Co2AlB2 (P4/mbm) by r²SCAN => ε_2 at 0.5 eV excluding the intraband (Drude) term 50, ε_2 at 0.75 eV excluding the intraband (Drude) term 47, ε_2 at 1 eV excluding the intraband (Drude) term 35, ε_2 at 1.25 eV excluding the intraband (Drude) term 26, ε_2 at 1.5 eV excluding the intraband (Drude) term 17, ε_2 at 2 eV excluding the intraband (Drude) term 9.3
InGaCr2O6 (R3) by r2SCAN+U => stiffness matrix element C11 372 GPa, stiffness matrix element C12 171 GPa, stiffness matrix element C13 145 GPa, stiffness matrix element C33 302 GPa, stiffness matrix element C44 110 GPa, stiffness matrix element C14 -1.8 GPa
Sc3SiSe (P2_1/m) by r²SCAN => principal component of the electric field gradient at the silicon site -1.30 ×10²¹ V/m², asymmetry parameter η of the Si EFG tensor 0.63, principal component of the electric field gradient at the selenium site 1.02 ×10²¹ V/m², asymmetry parameter η of the Se EFG tensor 0.94
La2Mn2Si2C (C2/m) by r²SCAN => fractional change in magnetic moment per fractional change in volume 0.98, bulk modulus (K) 71.5 GPa